DFT results

The (10-10) surface of NaBeAs (P63/mmc) (ending in half a plane of Na over BeAs, from the bulk band edges) was studied in r2SCAN, where its electron affinity χ equals 1.05 eV.

The (111) surface of Ba2NiWO6 (Fm-3m) (ending in half a plane of Ni over BaO3, from the bulk band edges) was studied in HSE06, where its electron affinity χ equals 0.97 eV.

Within r2SCAN, the (01-12) surface of Zr2Ru3Sb2 (R3m) (ending in 2 Sb over 2 Ru, from the bulk band edges) is found to have an electron affinity χ of 3.91 eV.

The (31-2) surface of Mg4ZnO5 (C2/m) (ending in Mg4ZnO5 over Mg4ZnO5, from the bulk band edges) was studied in HSE06, where its electron affinity χ equals 0.56 eV.

GaInBaF6(11-22) surface (P3m1) (a half-occupied layer of F termination above InF, from the bulk band edges) was studied in r2SCAN, where its electron affinity χ equals 1.56 eV.

The (100) surface of RhSi3P3 (P21) (ending in Si2P over P, from the bulk band edges) was studied in r2SCAN, where its electron affinity χ equals 4.24 eV.

Within HSE06, the (110) surface of Ag2In2Te3S (C2) (ending in Te over In, from the bulk band edges) is found to have an electron affinity χ of 4.49 eV.

Within HSE06, TaTi3O8(001) surface (P2) (2 O termination above Ti, Ti, 2 O, 2 O and Ti, from the bulk band edges) is found to have an electron affinity χ of 4.21 eV.

Within HSE06, HfCa6O8(210) surface (Fm-3m) (O termination above Ca4O2, from the bulk band edges) is found to have an electron affinity χ of -0.48 eV.

Within r²SCAN+rVV10, La(H2PO2)3·H2O(01-1) surface (P-1) (H termination above H, 2 H, P and O, from the bulk band edges) is found to have an electron affinity χ of 0.80 eV.

GaInCuAgTe4(001) surface (I-4) (a half-occupied layer of CuIn termination above 2 Te, from the bulk band edges) was studied in r²SCAN+rVV10, where its electron affinity χ equals 4.16 eV.

Ag2SiS3(001) surface (P2_1/c) (a half-occupied layer of Ag termination above 2 S, Ag, S, 2 Si, S, Ag, 2 S, 2 Ag and 2 S, from the bulk band edges) was studied in r2SCAN, where its electron affinity χ equals 3.80 eV.